Formula & Method & Remark & Result \\
\hline
gas-phase reaction Zr(CH3O)(MeCp)2(CH3) → Zr(cyclo[C(CH2)CHCHCHCH])(MeCp)(CH3) + CH3OH & optB88-vdW//PBE0-D3(BJ) & the same calculation in ωB97M-V missed its lab check on main-group barriers; the saddle lies below the separated products & ΔH‡(298 K), single step 175.1 kJ/mol \\
the gas-phase reaction SbF3 + NH3 → SbF2(NH2) + HF & ωB97M(2)//PBE0-D3(BJ) & not checked against measurements; the saddle lies below the separated products; the barrier from the reactants' complex may be much higher & enthalpy of activation at 298 K (one step, relative to separated reactants) 35.2 kJ/mol \\
gas-phase reaction Be(NEtMe)2 → BeH(NEtMe) + MeN=CHMe & PBE0-D3(BJ) & not checked against measurements; the saddle lies below the separated products & one-step activation enthalpy at 298 K 155.5 kJ/mol; ΔS^‡ for one step at 298 K, 1 bar -5 J/(mol K) \\
gas-phase reaction WCp2H2 + HF → WCp2HF + H2 & r2SCAN-D4//PBE0-D3(BJ) & not checked against measurements; the barrier from the reactants' complex may be much higher & enthalpy of activation at 298 K (one step, relative to separated reactants) 149.6 kJ/mol \\